DFT results

| compound | symmetry | theory | remark | result |
|---|---|---|---|---|
| AgScSe2 | P2_12_12_1 | r²SCAN | - | C44 26.1 GPa; C55 30.6 GPa; C66 23.8 GPa |
| apatite-type Ba5FO12V3 | - | r²SCAN | - | avg. Bader vol. (Ba) 24.6 Å³; avg. Bader vol. (V) 7.6 Å³; avg. Bader vol. (O) 17.1 Å³; avg. Bader vol. (F) 19.6 Å³ |
| CCl6Gd4 | Pbam | r²SCAN+rVV10 | - | E_f -2.1 eV per atom |
| Ni9S8 | Fm-3m | r²SCAN | - | magnetization M 0.3 μB per atom |
| Au2BiPd6 | C2/m | r²SCAN | - | per-atom electron population of the occupied Bi(6p) states 3.0; normalized first moment of the occupied Bi 6p projected density of states about E_F -4.56 eV |
| Y2NiSi | Amm2 | r²SCAN | - | Y-4d N(E_F) per eV per Y atom 0.69; Ni-3d N(E_F) per eV per Ni atom 0.51; Si-3p N(E_F) per eV per Si atom 0.54 |
| Al3C3Ho | P6_3/mmc | r²SCAN | 4f levels left out | calculated band gap 0.2 eV |
| AlBaZn | P-6m2 | r²SCAN | - | E_f -0.2 eV per atom |